RPBE//r²SCAN+rVV10 gives the reaction Si3H8(g) + H* → SiH3* + Si2H6(g) (exchange with a surface group; the molecule's Si atom gives one of its own H atoms to the leaving group, and takes the surface's) at a surface Si atom on H-covered Si(001)-2×1, strained by −3.0% in its plane (cell cross-section 2.22 nm² parallel to the surface) (remark: not checked against measurements) an adsorption energy before reaction (negative if bound) of 0.48 eV, a reaction energy (from the separated reactants to the separated products) of -0.05 eV, a reaction energy (from the separated reactants to the adsorbed products, before desorption) of 0.21 eV and a desorption energy of the gaseous product of -0.26 eV.